| compound | system | functional | remark | doping energy per Ga atom, β-Ga2O3 source and m-HfO2 sink [eV per Ga] | ΔE_vac(doped) − ΔE_vac(undoped), both taken as the originally higher-E_vac face minus the originally lower one [eV] |
|---|---|---|---|---|---|
| unsupported (001) nanosheet comprising 6 cationic layers of m-Hf0.5Zr0.5O2 (P21/c) | 2×1 cell with Hf and Zr in alternating planes, unpassivated surfaces, 2 Ga replacing Hf and 1 O vacancy per 53-Å² cell, dopants in the outer cation layer at the side with the lower vacuum level before doping | LDA on r²SCAN+rVV10 geometries | not checked against measurements | -0.198 | -0.46 |